otherwise clean Ge(001)-2×1, reaction Cl* + H* → HCl(g) (recombinative desorption) at neighbouring atoms of two dimers in one row (Ge-Cl and Ge-H), 2.56 nm² cell by transition-state theory on RPBE//r²SCAN+rVV10 (remark: r2SCAN+rVV10 missed its lab check on barriers; the products lie above the transition state) → log10 of k in 1/s for the activated step at a temperature of 300 °C 2.8, log10 of k in 1/s for the activated step at a temperature of 400 °C 4.3, log10 of k in 1/s for the activated step at a temperature of 500 °C 5.4
adsorbed Si$_{2}$H$_{6}$ + adsorbed Cl → adsorbed SiH$_{3}$SiH$_{2}$ + adsorbed HCl on Si-terminated TaSi$_{2}$(10-12) by harmonic transition-state theory on r²SCAN+rVV10//rev-vdW-DF2 (remark: the same calculation in rev-vdW-DF2 missed its lab check on barriers; an adsorbate has partly split; a lower path, on which other bonds change too, may exist) → log10 of the forward reaction rate per site in s⁻¹ at unit coverages and 200 °C -10.7, log10 of the forward reaction rate per site in s⁻¹ at unit coverages and 300 °C -6.2, log10 of the forward reaction rate per site in s⁻¹ at unit coverages and 400 °C -3.1
homogeneous gas-phase protolytic reaction between Rh(CH$_{2}$CHCH$_{2}$)(CO)$_{2}$ and N$_{2}$H$_{4}$ producing Rh(NH$_{2}$NH)(CO)$_{2}$ and CH$_{3}$CHCH$_{2}$ by r²SCAN-D4//ωB97X-D3(BJ) (remark: the same calculation in ωB97M-V missed its lab check on transition metals' reaction enthalpies) → enthalpy of reaction at 298 K 9.7 kJ mol⁻¹
amorphous SiO$_{2}$ with 4.1 OH/nm², reaction [C2H3O2]* + Ru(chd)(CO)3 → [C2H3O2]Ru(chd)(CO)2* + CO (Ru(chd)(CO)3 = tricarbonyl(1,3-cyclohexadiene)ruthenium) at a full inhibitor layer of acetic acid (bound by AcOH + OH* → C2H3O2* + H2O; 3.4 per nm²), less one molecule per cell,, 1.45 nm² cell by rev-vdW-DF2//r²SCAN+rVV10 (remark: not checked against measurements; one patch of a glass that a learned potential made; the slab has a lower form) → reaction energy to the adsorbed products, relative to the separated reactants 0.75 eV, reaction energy from the separated reactants to the separated products 0.97 eV
a-SiC:H with 42 at.% H (modeled as Si$_{40}$C$_{44}$H$_{60}$), reaction Si-C + NH3 → Si-NH2 + H-C of one molecule with one Si-C bond, at one 1.91 Å bond picked as typical, with the attacked Si bonded to 4 C, and the leaving C to 1 H and 3 Si at angles of 107°, 111° and 115° to the bond, with the molecule beside it, before it reacts by r²SCAN+rVV10 (remark: the glass is a bond-switching model) → Bader charge on the attacked Si atom 2.72 e, net atomic charge of the leaving C from Bader analysis -2.08 e, Bader charge of the molecule-derived N -1.15 e, net Bader charge on the transferring H 0.39 e
CuAl2 (I4/mcm), F migration by the interstitial mechanism by PBEsol on rescaled r²SCAN geometries (remark: not checked against measurements) → 3D migration energy barrier E$_{m}$ without zero-point correction 1.27 eV, activation energy for three-dimensional migration including r2SCAN zero-point energy 1.24 eV
amorphous HfO$_{2}$ with 6.7 OH/nm², reaction O-[C3H7Cl2Si]* + Hf(NMe2)4 → O-Hf(NMe2)3* + [C3H7Cl2Si]NMe2* (Hf(NMe2)4 = tetrakis(dimethylamido)hafnium) at a full inhibitor layer of trichloro(propyl)silane (bound by Si(nPr)Cl3 + H* → SiC3H7Cl2* + HCl; 2.5 per nm²), 1.19 nm² cell, gas at 10 Pa by transition-state theory on ωB97M-V//r²SCAN+rVV10 (remark: not checked against measurements; one patch of a glass that a learned potential made; other bonds change too; with estimated vibrations) → log10 of the net turnover frequency in s⁻¹ at 150 °C, neglecting competing reactions -24.5, log10 of the net turnover frequency in s⁻¹ at 250 °C, neglecting competing reactions -21.1, log10 of the net turnover frequency in s⁻¹ at 350 °C, neglecting competing reactions -19.1
CF3 adsorbed on bare Mo(110), coverage 0.89 per nm², intact by r²SCAN+rVV10 → adsorbate net charge from Bader analysis -0.72 e, Φ(with adsorbate) − Φ(without adsorbate) 0.10 eV, magnitude of the net Hirshfeld spin moment on the adsorbate 0.00 μB
amorphous InGaZnO$_{4}$ with a low mass density of 4.75 g cm⁻³, Zn atom (bonded to 5 O; 3.70 Å from the defect) at an O vacancy (charge +2; the missing O was bonded to 1 In and 2 Ga; nearest metals In at 2.0 Å, Ga at 2.7 Å, Ga at 3.0 Å, Ga at 3.2 Å and Ga at 3.7 Å) by LAK on r²SCAN geometries (remark: such values missed their lab check; a learned potential made the glass; includes a lasting rearrangement of the glass) → nuclear quadrupole coupling constant C_Q of ⁶⁷Zn 37.3 MHz
initially bare anatase TiO2(101), after adsorbing 3.4 HCl per nm², 1.16 nm² cell by r²SCAN+rVV10 → vacuum-referenced valence-band maximum (VBM) of the slab -8.05 eV, LUMO level of the slab relative to vacuum -5.64 eV
c-silicon, In–Ga complex (In$_{Si}$–Ga$_{Si}$), charge -1, spin 1/2, about C3v symmetry, nucleus: Si with 4 Si at 2.35 to 2.36 Å, 3.65 Å from the atom with the most spin, mean of 3 alike by PBEsol on HSE06 geometries → Voronoi atomic spin population ρ 0.032 electrons
amorphous indium zinc oxide with an atomic In:Zn ratio of 1:1, O atom (bonded to 4 In; 3.84 Å from the defect) at an O vacancy holding one H (charge +1; as H on metal; the missing O was bonded to 4 In; nearest metals In at 2.1 Å, In at 2.2 Å, In at 2.8 Å, Zn at 3.2 Å and In at 3.2 Å) by DFT (r2SCAN) (remark: such values missed their lab check; a learned potential made the glass; includes a lasting rearrangement of the glass) → ¹⁷O quadrupolar coupling constant C_Q 2.74 MHz, EFG asymmetry parameter η 0.17